Cs2PbGe (I4_1cd, No. 110)
functional: r²SCAN+rVV10
net spin moment: 0.00 Bohr magnetons per atom

K5MnZrNbO5F6 (P-42_1m, No. 113)
functional: r²SCAN+U+rVV10
theoretical density: 3.60 g/cm3
energy above the convex hull of competing phases: 28 meV per atom

Li3Ti4O8 (Cm, No. 8)
functional: r²SCAN
remark: the magnetic order is undecided
maximum local magnetic moment: 0.15 μB
μ_0M: 0.03 T
magnitude of the spin polarization at the Fermi level: 0.00 %
energy of the lowest non-ferromagnetic order relative to the ferromagnetic state: 2 meV per magnetic atom

Cu3Ta2O8 (P-1, No. 2)
functional: r²SCAN+U
bulk modulus K: 129 GPa